DFT results

formula & symmetry & case & method & semi-local DFT ionization potential (IP) [eV] & E_vac − E_CBM (semilocal DFT) [eV] \\
\hline
tetragonal LiZn2GaO4 & I-4, no. 82 & (102) surface & r2SCAN+rVV10 & 6.59 & 4.24 \\
trigonal HgZn2F6 & P-31m, no. 162 & (10-11) surface & r2SCAN+rVV10 & 8.39 & 5.90 \\
rhombohedral TlInF6 & R-3, no. 148 & (01-12) surface, atoms: as cut & r2SCAN+rVV10 & 11.31 & 7.84 \\
α-zirconium nitride iodide & Pmmn, no. 59 & (001) surface & r2SCAN+rVV10 & 6.08 & 4.45 \\
Ba4ZnN3F & I4mm & (110) surface & r2SCAN+rVV10 & 2.36 & 2.02 \\
Ba3BiAlO3 & P21/m & (001) surface & r2SCAN+rVV10 & 3.62 & 2.33 \\
monoclinic Nb2WO6(SeO4)2 & C2, no. 5 & (001) surface & r2SCAN+rVV10 & 8.73 & 5.51 \\
PbCu2SiS4 & Pmn21 & (110) surface, against: CdTe & r2SCAN+rVV10 & 4.51 & 2.98 \\
orthorhombic SbOF3 & Cmc21, no. 36 & (100) surface & r2SCAN+rVV10 & 10.25 & 6.83 \\
LaB2N3 & P6/mmm & (10-10) surface & r2SCAN+rVV10 & 4.73 & 4.55 \\
triclinic HfS2Cl2 & P-1, no. 2 & (001) surface & r2SCAN+rVV10 & 6.27 & 4.31 \\
tetragonal GaAlTe5 & I-4, no. 82 & (100) surface, against: TiO2 & r2SCAN+rVV10 & 5.88 & 4.42 \\